First-principles data

r2SCAN meta-GGA run on Pt₃S₂Te₂Se₂, two-dimensional crystal, +1% equibiaxial in-plane strain finished: electron affinity = 4.4 eV
DFT (PBEsol) run on magnesium dichloride, two-dimensional crystal, +0.5% equibiaxial in-plane strain finished: electron affinity = 2.2 eV
r2SCAN meta-GGA run on arsenic selenide, two-dimensional crystal, +1.2% equibiaxial in-plane strain finished: electron affinity = 4.6 eV
HSE06 hybrid DFT run on Cd4Se3Te, sheet (remark: doubtful) finished: electron affinity = 4.5 eV
r2SCAN meta-GGA run on AlB3N2P2, sheet (remark: doubtful) finished: electron affinity = 3.5 eV
r2SCAN meta-GGA run on WMo2S6, sheet finished: electron affinity = 4.4 eV
PBEsol+D3(BJ) run on BiSbTe3, sheet, +1% uniaxial strain along a shortest lattice vector finished: electron affinity = 4.4 eV
DFT (PBEsol) run on NbSe₂Cl₂, two-dimensional crystal, uniaxial strain of +1% in the sheet plane, transverse to the shortest primitive vector finished: electron affinity = 4.2 eV
HISS run on TiHf₃S₈, two-dimensional crystal finished: electron affinity = 5.3 eV
r2SCAN meta-GGA run on ZIS, two-dimensional crystal (remark: doubtful) finished: electron affinity = 6.5 eV
HSE06@PBE run on GST124, two-dimensional crystal, uniaxial ε = -2% along the shortest lattice translation (remark: doubtful: the k-points may have missed a band edge, or a crossing of bands) finished: electron affinity = 4.4 eV
HSE06 hybrid DFT run on SnZrSSe₃, two-dimensional crystal finished: electron affinity = 5.9 eV